First-principles data

A substitutional B impurity at the C site (site 1 of 7) in 21R-SiC (R3m, rhombohedral) (4.76% B) was studied in DFT (PBE), where its lattice constant a equals 3.103 Å, its lattice parameter c equals 53.44 Å, its average bond length at the dopant site (4 nearest neighbors) equals 1.951 Å and its relative change in mean atomic volume equals 1.072 %. Within DFT (r2SCAN), a substitutional As impurity at the Se site in stannite Cu2CdGeSe4 (25% As) is found to have a lattice constant a of 5.720 Å, a lattice parameter c of 11.24 Å, an average bond length at the dopant site (4 nearest neighbors) of 2.426 Å and a relative change in mean atomic volume of -0.680 %. As substituting for Si (next to 1 Ge and 3 Si) in GeSi3 (P-6m2) (1 in 24) was studied in DFT (PBEsol), where its lattice constant a equals 3.887 Å, its lattice parameter c equals 12.73 Å, its average bond length at the dopant site (4 nearest neighbors) equals 2.458 Å and its relative change in mean atomic volume equals 0.347 %. Within DFT (PBEsol), a substitutional Ga impurity at the Cu site (next to 4 Al, 4 Cu and 4 Pd) in tetragonal FePd3Cu3Al (P-4m2, tetragonal) (8.33% Ga) is found to have a lattice constant a of 3.716 Å, a lattice parameter c of 7.572 Å, an average bond length at the dopant site (12 nearest neighbors) of 2.648 Å and a relative change in mean atomic volume of 0.847 %. A substitutional Pt impurity at the Co site (next to 6 Co, 3 Mo and 3 W) in hexagonal ordered W0.25Mo0.75Co (P-6m2, hexagonal) (25% Pt) was studied in DFT (PBE), where its lattice constant a equals 2.737 Å, its lattice parameter c equals 17.14 Å, its average bond length at the dopant site (12 nearest neighbors) equals 2.776 Å and its relative change in mean atomic volume equals 4.380 %. monoclinic InGa5PAs5 (Cm, monoclinic) was studied in DFT (PBE), where its lattice constant a equals 15.18 Å, its b-axis lattice constant equals 4.072 Å and its lattice parameter c equals 9.746 Å. monoclinic ordered Hf0.5Zr0.5Se2 (Pc, monoclinic) was studied in DFT (PBE), where its lattice constant a equals 6.420 Å, its b-axis lattice constant equals 6.723 Å, its lattice parameter c equals 6.486 Å, its ρ equals 6.948 g/cm3, its ⟨d_NN⟩ equals 2.656 Å and its ∠(a, c) of the conventional cell equals 90.51 °. Within DFT (r2SCAN), a substitutional Y dopant in β-La (1 in 27) (remark: doubtful: the cells may differ in a second way, such as a distortion that only some of them made, so their differences needn't come from the stated change) is found to have a lattice constant a of 5.280 Å, an average bond length at the dopant site (12 nearest neighbors) of 3.790 Å and a relative change in mean atomic volume of 0.295 %. A substitutional S impurity at the N site (site 3 of 4) in tetragonal HfTi6N7 (I4/mmm, tetragonal) (14.3% S) was studied in DFT (r2SCAN), where its lattice constant a equals 3.049 Å, its lattice parameter c equals 33.03 Å, its average bond length at the dopant site (6 nearest neighbors) equals 2.592 Å and its relative change in mean atomic volume equals 10.95 %. Within DFT (PBE), a substitutional P impurity at the O site (4-fold site) in orthorhombic LaInO3 (4.17% P) is found to have a lattice constant a of 6.015 Å, a b-axis lattice constant of 8.554 Å, a lattice parameter c of 5.820 Å, an average bond length at the dopant site (4 nearest neighbors) of 2.647 Å and a relative change in mean atomic volume of 3.435 %. IrCoNiSi6 (I4mm) was studied in DFT (PBEsol), where its lattice constant a equals 3.826 Å, its lattice parameter c equals 16.65 Å, its ρ equals 6.520 g/cm3, its ⟨d_NN⟩ equals 2.331 Å and its shortest interatomic distance equals 2.295 Å. triclinic TiMoS4 (P-1, triclinic) was studied in rVV10, where its lattice constant a equals 3.336 Å, its b-axis lattice constant equals 5.789 Å, its lattice parameter c equals 6.730 Å, its ρ equals 4.003 g/cm3, its ⟨d_NN⟩ equals 2.441 Å and its average distance from Ti to its 6 nearest neighbors equals 2.438 Å. Within DFT (PBEsol), tetrataenite (NiFe) is found to have a lattice constant a of 2.471 Å and a lattice parameter c of 3.527 Å. Measurements on NiFe (P4/mmm) find a = 2.533, c = 3.582 Å (tetrataenite, X-ray diffraction). Within DFT (PBE), P substituting for Si (next to 2 C) in Si3C (P-4m2) (1 in 24) is found to have a lattice constant a of 3.448 Å, a lattice parameter c of 4.988 Å, an average bond length at the dopant site (2 nearest neighbors) of 1.953 Å and a relative change in mean atomic volume of -0.328 %. Within PBE+D3(BJ), a substitutional N impurity at the S site (next to 3 Ta) in trigonal TaWS2Se2 (P3m1, trigonal) (1 in 8) is found to have a lattice constant a of 3.273 Å, a lattice parameter c of 12.41 Å, an average bond length at the dopant site (3 nearest neighbors) of 2.017 Å and a relative change in mean atomic volume of -0.656 %. A substitutional Ge impurity at the Sn site in LiNbO3-type MnSnO3 (1 in 8) was studied in DFT (PBEsol), where its lattice constant a equals 5.333 Å, its lattice parameter c equals 13.98 Å, its average bond length at the dopant site (6 nearest neighbors) equals 1.964 Å and its relative change in mean atomic volume equals -1.766 %.